First-principles data

1. layered hexagonal (held flat) Al0.67Sc0.33N with Ga on 8.33% of the cation sites, clamped to the wurtzite phase's (0001) plane at -2% biaxial strain, one quasi-random Al28Sc16Ga4N48 cell: r2SCAN+rVV10 average AIM (Bader) charge of Al 2.52 e, average AIM (Bader) charge of Sc 1.84 e, average AIM (Bader) charge of Ga 1.67 e, average AIM (Bader) charge of N -2.22 e
2. Pb2ZrTiO6 (space group R3m), In on Pb's site, on the 3a site with 9 O neighbours at a mean 2.77 Å: HSE06 (remark: the host's gap is unsure; not checked against measurements) (+/−) thermodynamic transition level above the valence band edge 2.15 eV, (+/−) thermodynamic transition level below the conduction band edge 1.78 eV
3. the gas-phase protolysis RhH(CO)4 + HI → RhI(CO)4 + H2: transition-state theory with Eckart tunneling on ωB97M-V//ωB97X-D3(BJ) (remark: this method missed its lab check on rates) log10(k∞/cm³ molecule⁻¹ s⁻¹) at 100 °C -28.8, log10(k∞/cm³ molecule⁻¹ s⁻¹) at 200 °C -25.3, log10(k∞/cm³ molecule⁻¹ s⁻¹) at 300 °C -23.1, log10(k∞/cm³ molecule⁻¹ s⁻¹) at 400 °C -21.5
4. amorphous InGaZnO4 of low density (4.75 g/cm³), In atom (bonded to 5 O; 3.93 Å from the defect) at interstitial H (charge +1; as a hydroxyl; nearest metals In at 2.7 Å, In at 2.8 Å, Zn at 2.9 Å, In at 3.2 Å and In at 3.6 Å): HSE06 on r2SCAN geometries (remark: such values missed their lab check, which had only other elements; a learned potential made the glass; includes a lasting rearrangement of the glass) ¹¹⁵In quadrupolar coupling constant C_Q 233 MHz
5. isolated neutral H–Zr diatomic system, lowest state found, referenced to the free atoms: scalar-relativistic Hartree-Fock (remark: not checked against measurements) V(r = 0.25 Å) 530.4 eV, V(r = 0.3 Å) 367.3 eV, V(r = 0.35 Å) 266.6 eV, V(r = 0.4 Å) 198.4 eV, V(r = 0.45 Å) 149.5 eV, V(r = 0.5 Å) 113.2 eV
6. amorphous HfO2 with 6.7 OH per nm², reaction AsH3 → AsH2* + H* (with the H going to the surface's O), 1.19 nm² cell: optB88-vdW//r2SCAN+rVV10 (remark: r2SCAN+rVV10 missed its lab check on barriers; one patch of a glass that a learned potential made; other bonds change too) activation energy Ea referenced to the adsorbed state 0.88 eV, apparent barrier (transition state vs. separated reactants) 0.35 eV
7. pseudomorphic niobium on the bare (100) face of cubic-phase TaN: RPBE (remark: the same calculation in r2SCAN+rVV10 missed its lab check on wetting; depends on the slab's thickness, as the crystal is unstable; a soft, vacancy-free slab, unlike the real crystal; the slab's layers can slide, which moves energies by 0.2 eV) film growth energy per atom for ML 1 with unstrained bulk metal as the reference (negative sign = wetting) 0.47 eV, energy per atom to add ML 2, referenced to strain-free bulk metal 0.05 eV, areal energy cost of depositing the first monolayer from the bulk metal (negative if favorable) 0.79 J/m2, Eb per atom at 1 ML vs. free atoms (positive = bound) 5.91 eV
8. decomposition of adsorbed cyclo[CH₂CH₂CH₂CH₂CH] to adsorbed cyclo[CH₂CH₂CH₂CHCH] and adsorbed H on Si-terminated tetragonal MoSi₂(112): rev-vdW-DF2 (remark: not checked against measurements) reaction energy with each species adsorbed separately 0.17 eV
9. gas-phase reaction Al(CH3CH(CH2)CH3)2(Me-amd) → Al(CH3CH(CH2)CH3)(Me-amd)(CH2) + CH3CHCH3, Me-amd: N,N'-dimethylacetamidinate: a collision-limit estimate on r2SCAN-D4//PBE0-D3(BJ) with Lindemann falloff (remark: not checked against measurements) upper bound on the rate constant as log10(k/s⁻¹), 300 °C, 100 Pa N₂ -6.0
10. cristobalite-like germanium diselenide (space group I4̄2d, #122), selenium-site hydrogen: G0W0 from r2SCAN + r2SCAN+rVV10 relaxation energies (remark: not converged with the cell's size; not checked against measurements) (+/0) thermodynamic transition level above the valence band edge 0.96 eV, (0/−) thermodynamic transition level above the valence band edge 1.10 eV
11. TiO₂ (rutile), (111) film at +3% biaxial strain, space group Cc, the ideal rutile cell's axes a ≤ b: LDA (remark: not checked against measurements; functionals disagree on how polar it is; undoped rutile TiO2 comes out much too soft) mean polar off-centring of titanium along the a axis 0.016 Å, average polar shift of Ti in the b direction 0.016 Å, average polar displacement of Ti along c 0.021 Å
12. an isolated pair of neutral Rb and Cd atoms, lowest electronic state found, head-on collision, by centre-of-mass energy: scalar-relativistic r2SCAN (remark: not checked against measurements) r_min at 1 eV 2.673 Å, r_min at 3 eV 2.269 Å, r_min at 10 eV 1.835 Å, r_min at 30 eV 1.499 Å, r_min at 100 eV 1.176 Å, r_min at 300 eV 0.923 Å